DFT results

According to r²SCAN, Mo on Ga's site in zinc-blende GaP (space group F-43m) (net spin 2 μB at charge +1 and 1 μB at charge 0) (remark: such values missed their lab check) has an emission width at 0 K (electron capture at charge +1) of 0.12 eV and an emission width at 0 K (hole capture at charge 0) of 0.12 eV.
At the r²SCAN level, the W_i defect in alpha-Al2O3 (net spin 2 μB at charge +2 and 1 μB at charge +1) (remark: such values missed their lab check) shows an emission width at 0 K (electron capture at charge +2) of 0.72 eV and an emission width at 0 K (hole capture at charge +1) of 0.73 eV.
At the DD-r2SCAN level, C on O's site next to Sn on Hf's site in monoclinic HfO2 (space group P21/c) (on the O site with 3 Hf neighbours at a mean 2.08 Å, net spin 1 μB at charge +3 and 0 μB at charge +2) (remark: it has rearranged away from the named sites; one charge is never the lowest (negative U); such values missed their lab check) shows an emission width at 0 K (electron capture at charge +3) of 0.62 eV.
At the HISS level, Mg_Si–Si_N in β-Si3N4 (on the N site with 3 Si neighbours at a mean 1.74 Å, net spin 0 μB at charge -1 and 1 μB at charge -2, in a metastable form at charge -1) (remark: such values missed their lab check) shows an emission width at 0 K (hole capture at charge -2) of 0.47 eV.
According to HISS, the Na_Al defect in wurtzite AlN (net spin 2 μB at charge 0 and 1 μB at charge -1, in a metastable form at charge -1) (remark: such values missed their lab check) has an emission width at 0 K (electron capture at charge 0) of 0.60 eV and an emission width at 0 K (hole capture at charge -1) of 0.56 eV.
At the r²SCAN level, Ag on Zr's site in monoclinic ZrO2 (space group P21/c) (net spin 1 μB at charge -2 and 0 μB at charge -3) (remark: the host also self-traps holes; such values missed their lab check) shows an emission width at 0 K (hole capture at charge -3) of 0.41 eV.
According to HISS, S_Si–S_Si in diamond cubic Si (net spin 0 μB at charge +2 and 1 μB at charge +1) (remark: such values missed their lab check) has an emission width at 0 K (electron capture at charge +2) of 0.05 eV and an emission width at 0 K (hole capture at charge +1) of 0.06 eV.
At the HSE level, the S_C defect in cubic diamond (C) (net spin 0 μB at charge +2 and 1 μB at charge +1) (remark: such values missed their lab check) shows an emission width at 0 K (electron capture at charge +2) of 0.34 eV and an emission width at 0 K (hole capture at charge +1) of 0.46 eV.
At the HISS level, the H_i defect in zinc-blende ZnS (space group No. 216) (net spin 1 μB at charge 0 and 0 μB at charge -1) (remark: one charge is never the lowest (negative U); such values missed their lab check) shows an emission width at 0 K (electron capture at charge 0) of 0.27 eV and an emission width at 0 K (hole capture at charge -1) of 0.28 eV.
At the HSE level, the Os_Cd defect in cubic CdTe (net spin 0 μB at charge +2 and 1 μB at charge +1) (remark: such values missed their lab check) shows an emission width at 0 K (electron capture at charge +2) of 0.11 eV and an emission width at 0 K (hole capture at charge +1) of 0.12 eV.
At the DD-r2SCAN level, the Vac_Ge defect in argutite (GeO2) (net spin 2 μB at charge -2 and 1 μB at charge -3) (remark: such values missed their lab check) shows an emission width at 0 K (electron capture at charge -2) of 0.68 eV.
At the DD-r2SCAN level, the N_O defect in hafnon (HfSiO4) (net spin 1 μB at charge 0 and 0 μB at charge -1) (remark: such values missed their lab check) shows an emission width at 0 K (electron capture at charge 0) of 0.58 eV and an emission width at 0 K (hole capture at charge -1) of 0.60 eV.
According to DD-r2SCAN, the Sn_Y defect in cubic Y2O3 (space group No. 206) (on the Y site with 6 O neighbours at a mean 2.28 Å, net spin 0 μB at charge -1 and 1 μB at charge -2) (remark: one charge is never the lowest (negative U); the host also self-traps holes; such values missed their lab check) has an emission width at 0 K (hole capture at charge -2) of 0.45 eV.
At the DD-r2SCAN level, Be_Ga–Vac_As in zinc-blende GaAs (net spin 0 μB at charge 0 and 1 μB at charge -1, in a metastable form at charge 0) (remark: one charge is never the lowest (negative U); such values missed their lab check) shows an emission width at 0 K (hole capture at charge -1) of 0.13 eV.
At the HSE level, the Mo_Sn defect in rutile SnO2 (net spin 1 μB at charge +1 and 2 μB at charge 0) (remark: such values missed their lab check) shows an emission width at 0 K (hole capture at charge 0) of 0.56 eV.
At the r²SCAN level, W_Hf–H_i in Hf1 O4 Zr1 (space group No. 7) (net spin 1 μB at charge +2 and 2 μB at charge +1, in a metastable form at charge +1) (remark: the pair isn't bound at some charges; such values missed their lab check) shows an emission width at 0 K (electron capture at charge +2) of 0.51 eV.